Computed values

## amorphous Ga2O3 (a-Ga2O3), Ga atom (bonded to 4 O at 1.83 to 1.89 Å), quenched structure 5, no defects
LAK on r2SCAN geometries results
remark: such values missed their lab check; a learned potential made the glass; the sign means little, as η is near 1
nuclear quadrupole coupling constant C_Q of ⁷¹Ga: 14.8 MHz

## Ga-Zn-O in the amorphous phase (Ga:Zn at. ratio 5:1), Ga atom (bonded to 5 O; 3.54 Å from the defect) at an O vacancy (charge 0; the missing O was bonded to 3 Ga and 1 Zn; nearest metals Ga at 1.4 Å, Ga at 1.8 Å, Zn at 2.6 Å, Ga at 2.8 Å and Ga at 3.5 Å)
HSE06 on r2SCAN geometries results
remark: such values missed their lab check; a learned potential made the glass; includes a lasting rearrangement of the glass
nuclear quadrupole coupling constant C_Q of ⁷¹Ga: 21.6 MHz

## amorphous In-Ga-Zn-O (In:Ga:Zn = 2:1:3), Ga atom (bonded to 5 O; 3.93 Å from the defect) at an O vacancy holding two H (charge 0; as two H on metals; the missing O was bonded to 4 In; nearest metals In at 2.2 Å, In at 2.3 Å, In at 2.4 Å, In at 2.8 Å and Zn at 3.0 Å)
HSE06 on r2SCAN geometries results
remark: such values missed their lab check; a learned potential made the glass
nuclear quadrupole coupling constant C_Q of ⁷¹Ga: -6.1 MHz

## amorphous In-Ga-Zn-O (In:Ga:Zn = 3:2:1), Ga atom (bonded to 5 O; 3.98 Å from the defect) at an O vacancy (charge 0; the missing O was bonded to 1 In and 2 Ga; nearest metals Ga at 1.5 Å, Ga at 1.7 Å, In at 2.7 Å, Ga at 3.3 Å and Zn at 3.6 Å)
LAK on r2SCAN geometries results
remark: such values missed their lab check; a learned potential made the glass
nuclear quadrupole coupling constant C_Q of ⁷¹Ga: 19.2 MHz

## Ga-Zn-O in the amorphous phase (Ga:Zn at. ratio 2:1), Ga atom (bonded to 4 O at 1.83 to 1.89 Å) (the highest in coupling of 3 such), quenched structure 7, no defects
r2SCAN with semicore states results
remark: such values missed their lab check; a learned potential made the glass
nuclear quadrupole coupling constant C_Q of ⁷¹Ga: 20.1 MHz

## In-Ga-O in the amorphous phase (In:Ga at. ratio 2:1), Ga atom (bonded to 4 O; 3.69 Å from the defect) at interstitial H (charge -1; as H on metal; nearest metals In at 1.9 Å, In at 2.0 Å, In at 2.3 Å, Ga at 3.2 Å and In at 3.3 Å)
DFT (r2SCAN) results
remark: such values missed their lab check; a learned potential made the glass; usually not the lowest form at this charge; the sign means little, as η is near 1
nuclear quadrupole coupling constant C_Q of ⁷¹Ga: -15.5 MHz
electric field gradient asymmetry parameter: 0.95

## amorphous In-Ga-Zn-O (In:Ga:Zn = 2:3:1), Ga atom (bonded to 4 O; 2.78 Å from the defect) at interstitial H (charge -1; as a hydroxyl; nearest metals Ga at 2.6 Å, Ga at 2.6 Å, Ga at 2.8 Å, Ga at 3.4 Å and Zn at 3.4 Å)
DFT (r2SCAN) results
remark: such values missed their lab check; a learned potential made the glass; it may ionize in a larger cell; metals trap two of the electrons, and in HSE06 such forms are almost never as stable as charge +1
nuclear quadrupole coupling constant C_Q of ⁷¹Ga: 15.1 MHz
electric field gradient asymmetry parameter: 0.64

## In-Ga-O in the amorphous phase (In:Ga at. ratio 1:5), Ga atom (bonded to 5 O at 1.88 to 2.01 Å), quenched structure 5, no defects
r2SCAN with semicore states results
remark: such values missed their lab check; a learned potential made the glass
nuclear quadrupole coupling constant C_Q of ⁷¹Ga: 13.9 MHz

## In-Ga-O in the amorphous phase (In:Ga at. ratio 3:1), Ga atom (bonded to 5 O at 1.86 to 2.17 Å), quenched structure 8, no defects
r2SCAN with semicore states results
remark: such values missed their lab check; a learned potential made the glass
nuclear quadrupole coupling constant C_Q of ⁷¹Ga: 18.3 MHz

## amorphous In-Ga-Zn-O (In:Ga:Zn = 1:4:1), Ga atom (with a share of the trapped electrons; neighbours O at 1.90, 1.91 and 1.93 Å; nearest metal In at 2.68 Å; 3.85 Å from the defect) at interstitial H (charge -1; as a hydroxyl; nearest metals Ga at 2.5 Å, In at 2.7 Å, In at 2.8 Å, In at 3.2 Å and Ga at 3.2 Å)
DFT (r2SCAN) results
remark: such values missed their lab check; a learned potential made the glass; metals trap two of the electrons, and in HSE06 such forms are almost never as stable as charge +1
nuclear quadrupole coupling constant C_Q of ⁷¹Ga: -20.0 MHz
electric field gradient asymmetry parameter: 0.27

## amorphous In-Ga-Zn oxide (In:Ga:Zn = 1:1:4), Ga atom (bonded to 4 O; 3.65 Å from the defect) at an O vacancy holding one H (charge -1; as H on metal; the missing O was bonded to 1 Ga and 2 Zn; nearest metals Ga at 1.6 Å, Zn at 1.7 Å, Zn at 2.3 Å, Zn at 3.1 Å and Zn at 3.2 Å)
DFT (r2SCAN) results
remark: such values missed their lab check; a learned potential made the glass; metals trap two of the electrons, and in HSE06 such forms are almost never as stable as charge +1
nuclear quadrupole coupling constant C_Q of ⁷¹Ga: -16.5 MHz
electric field gradient asymmetry parameter: 0.44

## Ga-Zn-O in the amorphous phase (Ga:Zn at. ratio 1:1), Ga atom (bonded to 4 O; 3.28 Å from the defect) at an O vacancy holding two H (charge +2; as one H on metal and a hydroxyl; the missing O was bonded to 2 Ga and 1 Zn; nearest metals Ga at 1.5 Å, Zn at 2.4 Å, Ga at 2.5 Å, Zn at 3.1 Å and Zn at 3.3 Å)
HSE06 on r2SCAN geometries results
remark: such values missed their lab check; a learned potential made the glass
nuclear quadrupole coupling constant C_Q of ⁷¹Ga: 19.1 MHz

## In-Ga-O in the amorphous phase (In:Ga at. ratio 1:2), Ga atom (bonded to 4 O; 2.69 Å from the defect) at interstitial H (charge -1; as H on metal; nearest metals In at 1.8 Å, In at 2.0 Å, Ga at 2.7 Å, Ga at 2.9 Å and Ga at 3.0 Å)
LAK on r2SCAN geometries results
remark: such values missed their lab check; a learned potential made the glass; usually not the lowest form at this charge
nuclear quadrupole coupling constant C_Q of ⁷¹Ga: -15.7 MHz

## amorphous In-Ga-Zn-O (In:Ga:Zn = 2:1:2), Ga atom (bonded to 4 O; 3.53 Å from the defect) at an O vacancy holding two H (charge +2; as one H on metal and a hydroxyl; the missing O was bonded to 3 In and 1 Zn; nearest metals Zn at 1.9 Å, In at 2.1 Å, In at 2.2 Å, Ga at 3.7 Å and In at 3.8 Å)
HSE06 on r2SCAN geometries results
remark: such values missed their lab check; a learned potential made the glass; the sign means little, as η is near 1
nuclear quadrupole coupling constant C_Q of ⁷¹Ga: -16.5 MHz

## Ga-Zn-O in the amorphous phase (Ga:Zn at. ratio 1:2), Ga atom (bonded to 4 O at 1.80 to 1.88 Å) (the higher in coupling of 2 such), quenched structure 3, no defects
LAK on r2SCAN geometries results
remark: such values missed their lab check; a learned potential made the glass
nuclear quadrupole coupling constant C_Q of ⁷¹Ga: -9.6 MHz

## amorphous In-Ga-Zn-O (In:Ga:Zn = 1:2:1), Ga atom (bonded to 4 O at 1.82 to 1.88 Å) (the higher in coupling of 2 such), quenched structure 8, no defects
r2SCAN with semicore states results
remark: such values missed their lab check; a learned potential made the glass
nuclear quadrupole coupling constant C_Q of ⁷¹Ga: 22.2 MHz